Simulation summary

compound, symmetry, system, functional, remark, result, measured
ScGa₂AlN₄, No. 6, -, LDA, doubtful, reciprocal of the direction-averaged inverse hole effective mass 0.644 m_0, -
Pb₃Te₄, No. 166, -, vdW-DF3-opt1, doubtful: it includes the strain energy of another functional's geometry, ΔHf -0.21 eV/atom, -
CaMgTi₂O₆, No. 31, -, PBEsol, -, reciprocal of the direction-averaged inverse hole effective mass 0.795 m_0, -
Tl₂S, No. 12, -, WC, -, calculated band gap 0.22 eV, Tl2S (R-3): band gap = 1.2 eV
Ca₄SbBr₅, No. 12, -1.5% axial strain in the [010] direction, HSE06, -, d_max from Br to its first coordination shell 3.155 Å; average lateral strain 0.400 %, -
MgTeMoO6, P21212, "+3% biaxial strain in the (001) plane, other dimensions held", r2SCAN+rVV10, -, ΔE vs. the undeformed cell 15.50 meV per atom; average in-plane stress (σxx + σyy)/2 (tensile > 0) 6.383 GPa, -
CrRh₂, No. 8, -, MACE-MPA-0 (machine-learned potential), -, lowest optical phonon frequency at Γ (imaginary shown as negative) 87.18 cm⁻¹, -
Mg₂SiO₄, No. 164, -1.5% axial strain in the [11̄00] direction, HSE12s, -, E_onset (α = 10 μm⁻¹) 8.170 eV; reflectance at 589 nm 5.194 %; real refractive index (589 nm) 1.590; Im(ñ) at 589 nm 0.000; real refractive index (193 nm) 1.721; Im(ñ) at 193 nm 0.000, "unstrained Mg2SiO4 (olivine): refractive index = 1.651 (at 589 nm, mean index)"